Calculated properties

Formula	Symmetry	Case	Theory	Remark	Defect formation enthalpy ΔHf [eV]
V2ZnN	R-3m, #166	neutral N vacancy, 28-atom supercell, elemental reference states	WC	doubtful: it includes the strain energy of another functional's geometry	3.83
Mg4Sn3Ge3O16	P3m1	neutral O vacancy (next to 3 Ge and 1 Mg), 26-atom cell, from the pure elements	LDA	doubtful: it includes the strain energy of another functional's geometry	5.59
AgAl7	P4/mmm, #123	neutral antisite Ag on the Al sublattice (site 3 of 4), Al-rich case, periodic cell with 32 atoms	r2SCAN+SOC	doubtful: it includes the strain energy of another functional's geometry	0.10
In6GaPAs6	P1, #1	neutral antisite Ga on the As sublattice (site 3 of 6), 42-atom supercell, elemental reference states	SOGGA11	doubtful: it includes the strain energy of another functional's geometry	1.81
Co5CuAl6	Cmmm	neutral Co vacancy (site 2 of 3), 36-atom cell, from the pure elements	LDA	doubtful: it includes the strain energy of another functional's geometry	1.26
Zr4TaN4	I4/m, #87	neutral Zr vacancy, 36-atom supercell, elemental reference states	HSE06	doubtful: it includes the strain energy of another functional's geometry	4.05
Ba4Ag2Ga	R-3m, #166	neutral Ba vacancy (13-fold site), 28-atom supercell, elemental reference states	mBEEF	doubtful: it includes the strain energy of another functional's geometry	1.58
CaPdIn4	P2_1/m, #11	neutral Pd vacancy, 24-atom supercell, elemental reference states	LDA	doubtful: it includes the strain energy of another functional's geometry	1.74
Na2PbCdCl6	R3	neutral Pb-on-Na antisite (site 2 of 2), 30-atom cell, from the pure elements	PBEsol	-	3.27
Cd3Zn5Te8	Pmm2, #25	neutral Te vacancy (site 5 of 6), 32-atom supercell, elemental reference states	HSE06	doubtful: it includes the strain energy of another functional's geometry	2.84
BaHBr2	P2/m, #10	neutral H vacancy, 32-atom supercell, elemental reference states	PBEsol	-	2.15
Ti2TaRh3	P4/mmm, #123	neutral antisite Ti on the Rh sublattice (next to 4 Rh and 8 Ti), 24-atom supercell, elemental reference states	PBEsol	-	1.32